crystal & symmetry & system & method & remark & result \\
\hline
tetragonal NbSn$_{2}$ & No. 140 & - & DFT-HSE06 & - & density of states within about 0.2 eV of the Fermi energy 0.473 states/eV per atom \\
monoclinic YNiZn$_{3}$ & No. 11 & - & vdW-DF & - & density of states within about 0.2 eV of the Fermi energy 0.648 states/eV per atom \\
orthorhombic GeSSe & No. 25 & nanosheet, 3 layers & rVV10 & - & density of states within about 0.2 eV of the Fermi energy 0.123 states/eV per atom \\
CuAu-type NbIr & - & - & DFT-r2SCAN & - & density of states within about 0.2 eV of the Fermi energy 0.755 states/eV per atom; mean Fermi speed 6.562 10⁵ m/s \\
Zr3Sn & - & (001) film, about 10 Å thick, with Ge for the outermost Sn & DFT-HSE06 & - & density of states within about 0.2 eV of the Fermi energy 0.810 states/eV per atom \\
RhGaO4 & I41md & (100) surface, 9.5 Å film & DFT-HSE06 & - & density of states within about 0.2 eV of the Fermi energy 0.386 states/eV per atom \\
(100)-oriented tetragonal NiAg$_{2}$Cu$_{4}$ surface & No. 107 & 4.1 Å film & DFT-HSE06 & doubtful & density of states within about 0.2 eV of the Fermi energy 0.249 states/eV per atom; DOS spin polarization near E$_{F}$ -0.27 % \\
Ti3Nb2C2N3 & I4/mmm & (110) surface, 8.6 Å film & DFT-HSE06 & - & density of states within about 0.2 eV of the Fermi energy 0.309 states/eV per atom \\
Ni$_{3}$GeSi & - & slab model of the (11$\bar{2}$0) surface, about 8 Å thick (on the ordered crystal's own axes), with Pd for the outermost Ge & DFT-PBEsol & - & density of states within about 0.2 eV of the Fermi energy 0.766 states/eV per atom \\
Sc2Co3Ga & P63/mmc & (10-10) surface, 4.3 Å film & r2SCAN+rVV10 & - & density of states within about 0.2 eV of the Fermi energy 0.547 states/eV per atom; DOS spin polarization near E$_{F}$ -29.09 %; largest atomic spin magnetic moment 1.920 Bohr magnetons \\
hexagonal ScAuIn & No. 194 & - & SOGGA & - & density of states within about 0.2 eV of the Fermi energy 0.496 states/eV per atom \\
W$_{2}$Mo & - & slab model of the (101) surface, about 12 Å thick ({310} on the underlying cubic axes), with Cr for the outermost W & DFT-r2SCAN & doubtful & density of states within about 0.2 eV of the Fermi energy 0.705 states/eV per atom; DOS spin polarization near E$_{F}$ 12.93 %; largest atomic spin magnetic moment 2.711 Bohr magnetons \\
(110)-oriented tetragonal ordered FeGe$_{0.5}$Si$_{0.5}$ surface & No. 123 & 5.9 Å film & mTASK & - & density of states within about 0.2 eV of the Fermi energy 0.780 states/eV per atom; DOS spin polarization near E$_{F}$ -52.54 %; largest atomic spin magnetic moment 2.521 Bohr magnetons \\
(100)-oriented monoclinic LaPtGe$_{3}$ surface & No. 10 & 4.2 Å film & HISS & - & density of states within about 0.2 eV of the Fermi energy 0.450 states/eV per atom \\
ThSe & Pm-3m & - & TASK & - & density of states within about 0.2 eV of the Fermi energy 0.376 states/eV per atom; mean Fermi speed 7.520 10⁵ m/s \\
Sr4Mg5La & P4/mmm & - & rMS-RPBEl & - & density of states within about 0.2 eV of the Fermi energy 0.953 states/eV per atom \\